Computed values

HSE06+D3 run on tungstenite (WS2) in P6_3/mmc, +3.6% shear strain between [1-100] and [0001] finished: average nearest-neighbour interatomic distance = 2.390 Å, smallest first-neighbour distance of tungsten = 2.390 Å, longest W bond length in the first coordination shell = 2.392 Å
MACE-MPA-0 (machine-learned potential) run on BaSr2CaSn2Ti2O12 in R3m finished: formation energy from the elements = -2.78 eV/atom
DFT-r2SCAN run on orthorhombic Cs2GeClBr3 in Immm, -1% biaxial strain in the (001) plane finished: electron band mass = 0.18 m_0
optB86b-vdW run on cubic TaCo2 in Fd-3m finished: net magnetic moment μ = 0.15 μ_B/atom